compound  symmetry  case  theory  remark  result
Bi₂Sb₂Se₃Te₃  -  neutral Bi-on-Te antisite (3-fold site) in a sheet, simulation box of 20 atoms  TASK  doubtful  electron affinity 4.7 eV
beta-magnesium molybdate  -  Te atom occupying a Mo lattice site (site 1 of 2), 1/4 substitution  r²SCAN  -  median energy of the optical transitions 8.101 eV
Nb₄AlC₃ MAX phase  -  P atom occupying a C lattice site (site 1 of 2), 16.7% P substitution  vdW-DF2  -  density of states within about 0.4 eV of the Fermi level 0.428 states/eV per atom
PuH₃ (plutonium(III) hydride)  P6₃/mmc  La atom occupying a Pu lattice site, 1/6 substitution  GAM  -  density of states within about 0.4 eV of the Fermi level 0.943 states/eV per atom; spin polarisation near the Fermi level 99.79 %; net spin moment of the cell 25 μB; largest spin moment on one atom 5.065 μB
BiScTe₃  R3m  two-dimensional crystal, thickness 1 layer  mTASK  doubtful  electron affinity 4.4 eV
SrCa₄Ag₂  P2₁/m  -  GGA-PBEsol  without LO-TO splitting  highest zone-center phonon frequency 231 cm-1
AgAuGa₂Se₄  I4̄  Cd atom occupying an Ag lattice site, 1/5 substitution  PET-OMat-S (machine-learned potential)  -  substitution energy -0.4 eV
WMoS₂Se₂  Pmc2₁  two-dimensional crystal, thickness 1 layer  r²SCAN+D3(BJ)  -  cleavage energy 0.4 J/m2
RbScGeCl₆  P312  (112̄0) surface plane, film thickness 13.3 Å  GGA-PBEsol  -  electron affinity 3.4 eV
MgSc₂MnO₆  R3̄  -  r²SCAN  doubtful  mean electron effective mass 2.90 m_e
RuCoNi₂  P6̄m2  (112̄0) surface plane, film thickness 3.8 Å  GGA-PBEsol  -  work function 4.6 eV
BaSrAg₂Te₂F₂  P4mm  Bi atom occupying a Te lattice site (site 2 of 2), 1/8 substitution  r²SCAN  -  lattice constant a 4.429 Å; lattice constant c 9.811 Å; mean distance from the doped site to its 4 nearest neighbours 2.867 Å; change in volume per atom 0.514 %
Y₅Te  -  (110) slab, ca. 13 Å thick, outermost yttrium exchanged for scandium  r²SCAN  -  density of states within about 0.2 eV of the Fermi level 1.318 states/eV per atom
ZrMoSi₄C₆  Pmm2  Sc atom occupying a Zr lattice site, 1/4 substitution  r²SCAN+rVV10  -  substitution energy -0.2 eV
Mg₃Sc₄Ru  P4/mmm  -  PET-OMat-S (machine-learned potential)  without LO-TO splitting  highest zone-center phonon frequency 294 cm-1
Co₂Pd₃  R3̄m  (101̄1) surface plane, film thickness 9.2 Å  N12  -  work function 4.5 eV